{"formula": "the reaction SiBrI* → SiBr* + I* on Si-terminated Mo5Si3(110)", "xc": "optB88-vdW//rev-vdW-DF2", "remark": "the same calculation in rev-vdW-DF2 missed its lab check", "transition-state energy relative to the adsorbed reactant [eV]": 0.31}
{"formula": "reaction AlCpI* → Al(Cp)* + I* on Al-terminated D023-ZrAl3(110)", "xc": "r2SCAN+rVV10//rev-vdW-DF2", "remark": "the same calculation in rev-vdW-DF2 missed its lab check", "transition-state energy relative to the adsorbed reactant [eV]": 0.02}
{"formula": "reaction Ni(EtCp)2* → Ni(EtCp)* + (EtCp)* on Al/Ni-terminated NiAl(110) precovered with 4.9 C2H5 per nm²", "case": "1.64 nm² surface supercell", "xc": "optB88-vdW//rev-vdW-DF2", "remark": "the same calculation in rev-vdW-DF2 missed its lab check on clean surfaces' barriers; only an estimate, as no saddle converged", "transition-state energy relative to the adsorbed reactant [eV]": 1.83, "TS energy vs. gas-phase reactant [eV]": 0.65}
{"formula": "SiH2I2(a) → SiH2I(a) + I(a) on Si-terminated Mo3Si(110) predosed to a coverage of 17.0 O atoms/nm²", "case": "1.35 nm² surface supercell", "xc": "r2SCAN+rVV10//rev-vdW-DF2", "remark": "the same calculation in rev-vdW-DF2 missed its lab check on clean surfaces' barriers; the surface itself rearranges; the layer rearranges into a lower form than its reference; it may split as it lands; the layer has a lower arrangement that the search missed; counts from the reactant's rearranged layer; the top may be too high, as its layer is in a higher form than the reactant's; the search may have missed a lower arrangement of the layer; may include a further rebuilding of the surface; only an estimate, as no saddle converged", "transition-state energy relative to the adsorbed reactant [eV]": 1.35}
{"formula": "splitting of surface-bound CH2C into surface-bound CHC and one hydrogen adatom on the nickel/silicon-terminated (010) face of NiSi (b the shortest axis, c the longest)", "xc": "rev-vdW-DF2", "remark": "this method missed its lab check", "transition-state energy relative to the adsorbed reactant [eV]": 1.42}
{"formula": "HCOOH* → COOH* + H* on Ru(0001) already carrying 5.9 × 10¹⁴ CH3/cm²", "case": "1.02 nm² surface supercell", "xc": "RPBE//rev-vdW-DF2", "transition-state energy relative to the adsorbed reactant [eV]": 0.73, "ETS − E(separately adsorbed products) [eV]": 1.45, "transition-state energy relative to that on the clean surface, both referenced to the gas phase [eV]": 0.40}
{"formula": "Si2Cl6* → SiCl2SiCl3* + Cl* on the Ni-terminated δ-Ni2Si(100) surface (b < a < c setting) with 13.4 Si/nm² preadsorbed", "case": "1.05 nm² surface supercell", "xc": "optB88-vdW//rev-vdW-DF2", "remark": "the same calculation in rev-vdW-DF2 missed its lab check on clean surfaces' barriers; the saddle is mainly another motion than the bond's breaking", "transition-state energy relative to the adsorbed reactant [eV]": 0.47, "TS energy vs. gas-phase reactant [eV]": -0.29}
{"formula": "scission of SiH3N(CH3)2* into N(CH3)2* and SiH3* on Si-terminated MoSi2 (112) in its tetragonal form, precovered with 1.8 C6H6 per nm²", "case": "1.65 nm² surface supercell", "xc": "rev-vdW-DF2", "remark": "this method missed its lab check on clean surfaces' barriers; an adsorbed state may be short-lived; the barrier may be too high, as the path starts above the reactants' lowest state; the surface itself rearranges", "transition-state energy relative to the adsorbed reactant [eV]": 1.03}
{"formula": "the reaction CH3CH* → CH3* + CH* on Si/Ti-terminated C54-TiSi2(131) (axes a < b < c)", "xc": "RPBE//rev-vdW-DF2", "transition-state energy relative to the adsorbed reactant [eV]": 1.28}
{"formula": "the reaction Sc(CH3)Cp2* → ScCp2* + CH3* on Al/Sc-terminated Al3Sc(111)", "xc": "rev-vdW-DF2", "remark": "this method missed its lab check; an adsorbate's ring lies on the surface, and has nearly left its metal", "transition-state energy relative to the adsorbed reactant [eV]": 0.25}
{"formula": "AlH(CH3)2Cl* dissociation to AlH(CH3)2* + Cl* on the RuAl(110) surface exposing both Al and Ru", "xc": "rev-vdW-DF2", "remark": "this method missed its lab check; the saddle is mainly another motion than the bond's breaking; further bonds break past the saddle", "transition-state energy relative to the adsorbed reactant [eV]": 0.00}
{"formula": "the reaction Pt(CH3)(Cp)* → Pt(Cp)* + CH3* on Pt(111)", "xc": "r2SCAN+rVV10//rev-vdW-DF2", "remark": "the same calculation in rev-vdW-DF2 missed its lab check; an adsorbate's ring lies on the surface, and has nearly left its metal", "transition-state energy relative to the adsorbed reactant [eV]": 0.59}
{"formula": "the reaction TiBr* → Ti* + Br* on Al-terminated Al3Ti(110) precovered with 5.7 Al(CH3) per nm²", "case": "1.4 nm² cell", "xc": "rev-vdW-DF2", "remark": "this method missed its lab check on clean surfaces' barriers; the layer rearranges into a lower form than its reference; the layer has a lower arrangement that the search missed; the barrier may be too high, as the path starts above the reactants' lowest state; the saddle has no imaginary mode on a rigid slab; counts from the reactant's rearranged layer; the top may be too high, as its layer is in a higher form than the reactant's; the search may have missed a lower arrangement of the layer", "transition-state energy relative to the adsorbed reactant [eV]": 1.42}
{"formula": "the reaction MoBr4* → MoBr3* + Br* on Mo(110) precovered with 10.7 NH per nm²", "case": "1.12 nm² cell", "xc": "rev-vdW-DF2", "remark": "this method missed its lab check on clean surfaces' barriers; an adsorbed state may be short-lived", "transition-state energy relative to the adsorbed reactant [eV]": 0.01}
{"formula": "decomposition of adsorbed CH3OH to adsorbed CH3 and adsorbed OH on Rh(111) with 11.9 preadsorbed F atoms per nm²", "case": "1.01 nm² surface supercell", "xc": "r2SCAN+rVV10//rev-vdW-DF2", "remark": "the same calculation in rev-vdW-DF2 missed its lab check on clean surfaces' barriers; the slab's lower magnetic state isn't used", "transition-state energy relative to the adsorbed reactant [eV]": 3.10, "ETS − E(separately adsorbed products) [eV]": 1.86, "TS energy vs. gas-phase reactant [eV]": 1.47, "transition-state energy relative to that on the clean surface, both referenced to the gas phase [eV]": 0.37}
{"formula": "Ir(CH2CHCH2)(CO)3* → Ir(CH2CCH2)(CO)3* + H* on Ir(211) already carrying 7.7 × 10¹⁴ CO/cm²", "case": "1.82 nm² surface supercell", "xc": "RPBE//rev-vdW-DF2", "remark": "an adsorbed state may be short-lived; it may split as it lands; the reactant is unbound in this method, so this means little; the top lies below the separated reactants or products", "transition-state energy relative to the adsorbed reactant [eV]": -0.24}